Simulation summary

When a neutral La vacancy (next to 4 Bi and 8 La) in La6SnBi (P4/mmm) (32-atom cell) is calculated with r2SCAN, the mean density of states in a window of roughly ±0.4 eV centred on EF is 1.213 states/eV per atom.

We ran vdW-DF-C09 on Te substituting for Se (site 2 of 2) in La4IrSe2S (P2/m) (1 in 8) and found that its mean density of states in a window of roughly ±0.4 eV centred on EF is 0.693 states/eV per atom.

When a neutral Nb vacancy (V(Nb)) (site 5 of 6) in Nb6WC2N5 (P1, No. 1) (28-atom cell) is calculated with HSE06, the mean density of states in a window of roughly ±0.4 eV centred on EF is 0.220 states/eV per atom.

We ran HSE06 on neutral antisite Cr on the Ga sublattice (Cr(Ga)) in CrGaAl2 (I4/mmm, No. 139) (32-atom cell) and found that its mean density of states in a window of roughly ±0.4 eV centred on EF is 0.257 states/eV per atom, its spin polarization near EF is 7.61 %, its total magnetization of the cell is 3.491 Bohr magnetons and its largest on-site spin moment is 3.671 Bohr magnetons.

When Ba4SrGaAl5 (P-6m2, No. 187) is calculated with HSE06, the mean density of states in a window of roughly ±0.4 eV centred on EF is 0.586 states/eV per atom.

We ran r2SCAN on Bi incorporated on the Ge sublattice (Bi(Ge)) (site 1 of 5) in Sn3Si5C3Ge5 (Pm, No. 6) (1 in 10) and found that its mean density of states in a window of roughly ±0.4 eV centred on EF is 0.135 states/eV per atom.

When In incorporated on the Sn sublattice (In(Sn)) (site 1 of 2) in CrPd12Sn3 (P4/mmm, No. 123) (1 in 6) is calculated with PBEsol, the mean density of states in a window of roughly ±0.4 eV centred on EF is 0.686 states/eV per atom, the spin polarization near EF is 31.12 %, the total magnetization of the cell is 5.111 Bohr magnetons and the largest on-site spin moment is 2.788 Bohr magnetons.

We ran PBEsol on Zn substituting for In in antiperovskite Sc3InN (Pm-3m) (1 in 7) and found that its mean density of states in a window of roughly ±0.4 eV centred on EF is 0.433 states/eV per atom.